When ZnSeO4 (space group Cmcm) (temp. 300 K) is calculated with DFT (r2SCAN), the lattice thermal conductivity along the a axis within a single 100 nm grain is 3.4 W/(m K), the lattice thermal conductivity along the b axis within a single 100 nm grain is 2.2 W/(m K) and the intragrain lattice thermal conductivity along c for a grain size of 100 nm is 2.3 W/(m K).
When CaFe3O(PO4)3 (space group P21/m) (temp. 600 K) is calculated with r²SCAN+U, the lattice thermal conductivity along the a axis within a single 100 nm grain is 1.2 W/(m K), the lattice thermal conductivity along the b axis within a single 100 nm grain is 2.2 W/(m K) and the intragrain lattice thermal conductivity along c for a grain size of 100 nm is 1.2 W/(m K).
When CsMnBr3 (space group P63/mmc) (temp. 300 K) is calculated with r²SCAN+U+rVV10, the lattice thermal conductivity along the a axis within a single 100 nm grain is 0.40 W/(m K), the lattice thermal conductivity along the b axis within a single 100 nm grain is 0.40 W/(m K) and the intragrain lattice thermal conductivity along c for a grain size of 100 nm is 1.4 W/(m K).
When Tl3Sc3PaS8 (space group R-3m) (temp. 300 K) is calculated with r²SCAN+rVV10, the lattice thermal conductivity along the a axis within a single 100 nm grain is 1.4 W/(m K), the lattice thermal conductivity along the b axis within a single 100 nm grain is 1.4 W/(m K) and the intragrain lattice thermal conductivity along c for a grain size of 100 nm is 0.53 W/(m K).
We ran DFT (r2SCAN) on Ag2NiGeS4 (space group P1) (at 300 K) and found that its lattice thermal conductivity along the a axis within a single 100 nm grain is 0.55 W/(m K), its lattice thermal conductivity along the b axis within a single 100 nm grain is 0.61 W/(m K) and its intragrain lattice thermal conductivity along c for a grain size of 100 nm is 0.57 W/(m K).
We ran DFT (r2SCAN) on Be5Te3Se2 (space group I-4m2) (at 600 K) and found that its lattice thermal conductivity along the a axis within a single 100 nm grain is 12 W/(m K), its lattice thermal conductivity along the b axis within a single 100 nm grain is 12 W/(m K) and its intragrain lattice thermal conductivity along c for a grain size of 100 nm is 5.2 W/(m K).
We ran r²SCAN+U on Co3O2F4 (space group P21/c) (temp. 600 K) and found that its lattice thermal conductivity along the a axis within a single 100 nm grain is 2.8 W/(m K), its lattice thermal conductivity along the b axis within a single 100 nm grain is 2.9 W/(m K) and its intragrain lattice thermal conductivity along c for a grain size of 100 nm is 4.0 W/(m K).
When CdSnAsP (space group I212121) (temp. 600 K) is calculated with r²SCAN+rVV10, the lattice thermal conductivity along the a axis within a single 100 nm grain is 2.1 W/(m K), the lattice thermal conductivity along the b axis within a single 100 nm grain is 2.3 W/(m K) and the intragrain lattice thermal conductivity along c for a grain size of 100 nm is 2.0 W/(m K).
We ran r²SCAN+rVV10 on Hf2TiS6 (space group C2/m) (temp. 300 K) and found that its lattice thermal conductivity along the a axis within a single 100 nm grain is 1.3 W/(m K), its lattice thermal conductivity along the b axis within a single 100 nm grain is 4.3 W/(m K) and its intragrain lattice thermal conductivity along c for a grain size of 100 nm is 1.8 W/(m K).
When MgGaRhO4 (space group P4122) (at 300 K) is calculated with DFT (r2SCAN), the lattice thermal conductivity along the a axis within a single 100 nm grain is 11 W/(m K), the lattice thermal conductivity along the b axis within a single 100 nm grain is 11 W/(m K) and the intragrain lattice thermal conductivity along c for a grain size of 100 nm is 11 W/(m K).
When Ca5Si2N6 (space group C2/m) (temp. 600 K) is calculated with DFT (r2SCAN), the lattice thermal conductivity along the a axis within a single 100 nm grain is 1.6 W/(m K), the lattice thermal conductivity along the b axis within a single 100 nm grain is 1.3 W/(m K) and the intragrain lattice thermal conductivity along c for a grain size of 100 nm is 1.4 W/(m K).
When In4Te3 (space group Pnnm) (temp. 300 K) is calculated with r²SCAN+rVV10, the lattice thermal conductivity along the a axis within a single 100 nm grain is 0.43 W/(m K), the lattice thermal conductivity along the b axis within a single 100 nm grain is 0.39 W/(m K) and the intragrain lattice thermal conductivity along c for a grain size of 100 nm is 0.70 W/(m K).